First-principles data

r2SCAN molecular dynamics predicts that one impact of a neutral 8 eV He atom on clean (100) surface of tungsten (normally incident, aimed 0.93 Å from a top-layer W atom and 1.44 Å from one 1.5 Å deep, substrate temperature 0 K, depths relative to the highest substrate atom, negative above it) (remark: one trajectory, not a mean) has a potential energy gained by the system at time 0.7 fs of 0.03 eV, a potential energy gained by the system at time 4 fs of 0.10 eV, a potential energy gained by the system at time 7.3 fs of 0.28 eV, a potential energy gained by the system at time 10.7 fs of 1.07 eV, a potential energy gained by the system at time 14.7 fs of 4.87 eV and a potential energy gained by the system at time 15.4 fs of 4.49 eV.

transition-state theory on r2SCAN+rVV10 gives one CH4 molecule in amorphous SiO2 network (at one supercell's bottleneck, ringed by 7 Si and 7 O atoms and centred 2.26 Å from the nearest atom of the empty host, with a closest H–O contact of 2.13 Å) (remark: not checked against measurements; a learned potential made the glass; uncertain by an order of magnitude or more; a real film may be far more permeable) a cell-specific log10 permeability (mol/(m s Pa), dilute gas, T = 25 °C) of -41.7, a cell-specific log10 permeability (mol/(m s Pa), dilute gas, T = 200 °C) of -32.0, a cell-specific log10 permeability (mol/(m s Pa), dilute gas, T = 400 °C) of -27.1 and a cell-specific log10 permeability (mol/(m s Pa), dilute gas, T = 900 °C) of -21.9.

LDA on r2SCAN+rVV10 geometries gives the Ti(0001)/w-GaN(0001)/Ti(0001) junction in short circuit (8 cation planes thick, hcp Ti strained to fit the film, single domain) (remark: the same calculation in r2SCAN+rVV10 missed its lab check; an electrode reconstructed; an interface reacted; carriers spilled into the film in r2SCAN+rVV10, so barriers and fields reflect a pinned band edge, not the interface; includes any change in the interface's bonding) a Φn(P away from electrode) − Φn(P toward electrode) of -1.17 eV.

rev-vdW-DF2//r2SCAN+rVV10 gives the etch step (*Ge)2(*GeH)GeF + HF(g) + NH3(g) → (*Ge)(*GeH)GeF2 + *GeH + NH3(g) (HF breaking the Ge-Ge back bond, with NH3 as the proton's relay) on Ge(100)-(2×1), with one H on each dimer atom (1.28 nm² cell) (remark: r2SCAN+rVV10 missed its lab check on barriers; a higher saddle may lie on the way; the saddle covers only a later part of the step) an activation barrier relative to the adsorbed reactants of 1.45 eV and an energy of the transition state with respect to the infinitely separated reactants of 0.26 eV.

scalar-relativistic LDA gives an isolated neutral Sr–Ba atom pair (lowest electronic state found, relative to the separated-atom limit) (remark: not checked against measurements) an energy relative to the separated atoms at R = 0.8 Å of 616.5 eV, an energy relative to the separated atoms at R = 0.9 Å of 398.7 eV, an energy relative to the separated atoms at R = 1 Å of 269.6 eV, an energy relative to the separated atoms at R = 1.1 Å of 186.7 eV, an energy relative to the separated atoms at R = 1.2 Å of 130.4 eV and an energy relative to the separated atoms at R = 1.3 Å of 92.59 eV.

r2SCAN with HSE06 band edges predicts that Ta in an interstitial position (Ta_i) in zinc-blende CdS [F-43m, No. 216] (μi = μi(pure element) for every species) (remark: a lower state may be missing; an unsure finite-size correction; not checked against measurements) has a defect formation energy E^f for a mid-gap Fermi level of 2.45 eV and a most stable charge state with the Fermi level at midgap of 3 e.

r2SCAN+rVV10 gives a Pca2_1 Hf0.5Zr0.5O2 (111) slab in vacuum (2 cation layers) (in-plane cell relaxed, areas from the as-cut cell, no adsorbates, polar axis along [001], Hf and Zr on alternating planes, faces identified by the as-cut polarization) (remark: not checked against measurements; the film left that phase as it relaxed, and what it became depends on the search) a surface excess energy per unit area relative to the parent crystal, averaged over both sides of 1.137 J/m², an energy with respect to the bulk monoclinic (P21/c) phase of 844.0 meV per cation and a difference in vacuum energy level, positively poled face minus negatively poled face of -0.39 eV.

transition-state theory on rev-vdW-DF2//r2SCAN+rVV10 predicts that tetrakis(dimethylamido)hafnium adsorbed on a full inhibitor layer of iodoethane (bound by EtI → C2H5* + I*; 2.7 per nm²), less one molecule per cell, on bare Cu(111) (1.48 nm² cell) (remark: not checked against measurements; with estimated vibrations) has an Arrhenius parameter Ea of molecular desorption at 250 °C of 0.80 eV, a log10[k_des,mol (s⁻¹)] at 150 °C of 9.6, a log10[k_des,mol (s⁻¹)] at 250 °C of 11.4 and a log10[k_des,mol (s⁻¹)] at 350 °C of 12.6.

DFT-r2SCAN predicts that S substituting for Pt at an intrinsic stacking fault (ISF) on (111) in Pt [Fm-3m, No. 225] (remark: this method missed its lab check; a lower structure may be missing; may be too low, as whole planes slid) has a change in fault energy per 1% of sites, estimated for a dilute random solid solution of -89.6 mJ/m².

PBE0-D3(BJ)//ωB97X-D3(BJ) predicts that the gas-phase dissociative ionization e⁻ + SiF3(NMe2) → SiF2(NMe2) + F⁺ + 2 e⁻ (remark: not checked against measurements) has a minimum energy thermochemically required for the reaction at 0 K of 24.13 eV.

RPBE gives D022 Al3Ta [I4/mmm, No. 139] (D0₂₂ phase) (remark: not checked against measurements) an electron-phonon interaction constant lambda of 0.155, a transport electron-phonon coupling constant λtr along a of 0.156, a transport EPC constant λtr (c axis) of 0.194 and a logarithmically averaged phonon energy ħω_log of 24.7 meV.

scalar-relativistic r2SCAN gives an isolated neutral Cd–Bi atom pair (lowest electronic state found, relative to the separated-atom limit) (remark: not checked against measurements; lacks spin-orbit coupling, which matters here) an energy relative to the separated atoms at R = 2 Å of 4.923 eV, an energy relative to the separated atoms at R = 2.2 Å of 1.965 eV, an energy relative to the separated atoms at R = 2.4 Å of 0.750 eV, an energy relative to the separated atoms at R = 2.6 Å of 0.070 eV and an energy relative to the separated atoms at R = 2.8 Å of -0.220 eV.

transition-state theory on RPBE with r2SCAN+rVV10's prefactor predicts that a single Ir adatom on Ir(110)-(1×2), with missing rows (remark: the same calculation in r2SCAN+rVV10 missed its lab check on barriers) has a single-path hopping rate in the second most favourable direction at 25 °C of 1.2e-09 s⁻¹, a single-path hopping rate in the second most favourable direction at 100 °C of 2e-05 s⁻¹, a single-path hopping rate in the second most favourable direction at 250 °C of 1.4 s⁻¹ and a single-path hopping rate in the second most favourable direction at 400 °C of 650 s⁻¹.

CCSD(T)//ωB97X-D3(BJ) predicts that gaseous NMe3 (name: trimethylamine) has a vertical ionisation energy (VIE) of 8.52 eV and an adiabatic ionisation potential (AIP) of 7.82 eV.

r2SCAN+rVV10 predicts that the reaction Si-N + NH3 → Si-NH2 + H-N of one molecule with one Si-N bond in amorphous Si3N4 network (at the saddle point of the reaction at a single typical 1.84 Å bond, target Si 4-fold coordinated by N, leaving N 3-fold by Si at 102° and 118° to the bond) (remark: a learned potential made the glass; other bonds change too; the highest of 2 saddles; a higher saddle may lie on the way) has a net charge on the attacked Si by Bader partitioning of 3.09 e, a Bader charge on the leaving N atom of -2.07 e, a Bader charge of the molecule-derived N of -1.67 e and a transferred-H Bader charge of 0.48 e.

PBE0-D3(BJ)//ωB97X-D3(BJ) gives the gas-phase dissociative electron attachment e⁻ + TiF2(NMe2)2 → TiF(NMe2)2 + F⁻ (remark: not checked against measurements) a minimum energy thermochemically required for the reaction at 0 K of 2.73 eV.